compound & symmetry & system & expt. & method & result \\
\hline
Ge2AsS2 & C2/m & - & - & vdW-DF-cx & mass density 4.33 g/cm3; formation energy with respect to competing phases 134 meV/atom; electronic DOS g(E_F) 0.29 per eV per atom \\
trigonal Ag4PbNiO6 (silver lead nickel oxide) & P312 & - & - & r2SCAN+U & mass density 7.93 g/cm3; formation energy with respect to competing phases 73 meV/atom; electronic DOS g(E_F) 0.17 per eV per atom \\
hexagonal ScSiB & P-6m2 & - & - & r2SCAN+rVV10 & mass density 3.59 g/cm3; cohesive energy per atom 5.83 eV atom⁻¹; electronic DOS g(E_F) 0.147 per eV per atom \\
hexagonal MgW2C3 (magnesium tungsten carbide) & P63/mmc & - & - & r²SCAN & mass density 11.13 g/cm3; formation energy with respect to competing phases 248 meV/atom; cohesive energy per atom 6.62 eV atom⁻¹; electronic DOS g(E_F) 0.45 per eV per atom \\
tetragonal TiTa2O6 (titanium tantalum oxide) & P42/mnm & spin polarization neglected & - & r2SCAN+U & mass density 8.09 g/cm3 \\
tetragonal calcium peroxide & I4/mmm & - & density 3.23 g/cm³ & r²SCAN & mass density 3.33 g/cm3; formation energy with respect to competing phases 80 meV/atom; cohesive energy per atom 4.67 eV atom⁻¹ \\
orthorhombic selenium dioxide & P212121 & - & SeO2 (selenolite, tetragonal, P42/mbc): density 4.161 g/cm³ (299 K, X-ray diffraction) & r2SCAN+rVV10 & mass density 4.26 g/cm3; formation energy with respect to competing phases 24 meV/atom; cohesive energy per atom 3.53 eV atom⁻¹ \\
cubic Na4Eu(CN2)3 & Im-3m & - & - & r²SCAN & mass density 3.02 g/cm3; formation energy with respect to competing phases 14 meV/atom; cohesive energy per atom 4.82 eV atom⁻¹ \\
cubic La3Te4 (lanthanum telluride) & I-43d & - & - & r2SCAN+rVV10 & mass density 6.81 g/cm3; formation energy with respect to competing phases 3 meV/atom; cohesive energy per atom 5.09 eV atom⁻¹; electronic DOS g(E_F) 0.89 per eV per atom \\
orthorhombic WMoIrB2 (tungsten molybdenum iridium boride) & Imm2 & - & - & r2SCAN+rVV10 & mass density 14.61 g/cm3; formation energy with respect to competing phases 64 meV/atom; cohesive energy per atom 7.30 eV atom⁻¹; electronic DOS g(E_F) 0.40 per eV per atom \\
ZrMo4O14 & P-1 & - & - & rev-vdW-DF2 & mass density 4.06 g/cm3; formation energy with respect to competing phases 43 meV/atom \\
orthorhombic Cs2RbHf3Ge3SbO16 & Cmc21 & - & - & r2SCANh & mass density 4.53 g/cm3; formation energy with respect to competing phases 23 meV/atom \\